| formula | method | remark | result |
|---|---|---|---|
| MoSi2 (110)/1L PdSe2 contact | r²SCAN+rVV10 with HSE06 band edges | the sheet didn't stay whole; this method failed a lab check: a barrier's change between two contacts, against spectra | electron injection barrier 0.784 eV; hole injection barrier 1.461 eV |
| tetragonal PbBrF (001)/tetragonal HfO2 (001) | r²SCAN+rVV10 with HSE06 band edges | - | valence band offset of PbBrF with respect to HfO2 1.30 eV |
| Cu3Au (111)/BeO (11−20) | r²SCAN+rVV10 | - | film–substrate separation 2.40 Å |
| In (101)/MoSi-terminated Mo3Si (001) | r²SCAN+rVV10 | - | work of interfacial separation per unit area 1.89 J m-2; W_ad (capped at 2γ_metal) 1.03 J m-2; Young contact angle θ_Y 0 deg; film–substrate separation 2.34 Å |